{"formula": "Cs2TlRhBr6", "sg": "Fm-3m", "xc": "r2SCAN+rVV10", "mean electron effective mass [m_e]": 0.44}
{"formula": "Sr3Cr(BO3)3", "sg": "R-3", "xc": "r2SCAN+U", "gap slope with pressure [meV/GPa]": 21.9, "calculated gap slope with log volume [eV]": -2.19, "calculated least direct gap slope with log volume [eV]": -2.46, "log moment slope with log volume": 0.07, "hydrostatic bulk modulus [GPa]": 99.6}
{"formula": "Ti5Sb3", "sg": "Pnma", "xc": "r2SCAN", "net magnetic moment [μB/atom]": 0.0}
{"formula": "CoFeCm2O6", "sg": "P21/c", "xc": "r2SCAN+U", "mean Bader basin volume (Co) [Å³]": 7.2, "mean Bader basin volume (Fe) [Å³]": 7.2, "mean Bader basin volume (Cm) [Å³]": 15.9, "mean Bader basin volume (O) [Å³]": 11.1}
{"formula": "Ba5As2", "sg": "C2/c", "xc": "r2SCAN+rVV10", "density [g/cm³]": 4.73}
{"formula": "K3HgPb4", "sg": "Pmmn", "xc": "r2SCAN", "plasma frequency [eV]": 2.35, "rms Fermi velocity [×10⁵ m/s]": 5.23, "resistivity times mean free path [×10⁻¹⁶ Ω m²]": 49.1, "lowest plasma frequency [eV]": 0.96, "highest plasma frequency [eV]": 3.04, "resistivity times mean free path along best axis [×10⁻¹⁶ Ω m²]": 34.6}
{"formula": "La2RuAl3", "sg": "P63/mmc", "xc": "r2SCAN", "plasma frequency [eV]": 2.76, "rms Fermi velocity [×10⁵ m/s]": 4.59, "resistivity times mean free path [×10⁻¹⁶ Ω m²]": 32.7, "lowest plasma frequency [eV]": 2.19, "highest plasma frequency [eV]": 3.00, "resistivity times mean free path along best axis [×10⁻¹⁶ Ω m²]": 29.8}
{"formula": "VSeCl", "sg": "C2/m", "xc": "r2SCAN+rVV10", "electron mass (along b) [m_e]": 2.5, "electron mass (at 2° from c) [m_e]": 3.3, "electron mass (at 2° from the normal to the bc plane) [m_e]": 30}
{"formula": "CoCuSn4", "sg": "P4/mmm", "xc": "r2SCAN", "volume [Å³/atom]": 21}
{"formula": "ScCuAu4", "sg": "P4/mmm", "xc": "HSE06", "calculated band gap [eV]": 0.0}
{"formula": "Co3(C2O4)(SeO3)2", "sg": "C2/m", "xc": "r2SCAN+U", "electrons per atom (filled shells, Co 3d)": 7.2, "band centre from the valence band top (filled shells, Co 3d) [eV]": -2.49, "electrons per atom (filled shells, C 2p)": 1.9, "band centre from the valence band top (filled shells, C 2p) [eV]": -7.30, "electrons per atom (filled shells, Se 4p)": 2.1, "band centre from the valence band top (filled shells, Se 4p) [eV]": -5.41}
{"formula": "La3Al2", "sg": "Immm", "xc": "r2SCAN", "resistivity times mean free path along worst axis [×10⁻¹⁶ Ω m²]": 28.8}